crystal, symmetry, theory, energy of mixing from LiAlS2 and LiAlSe2 in the I-42d structure [meV/atom]
Li₂Al₂Se₃S, C2, BEEF-vdW, 4.442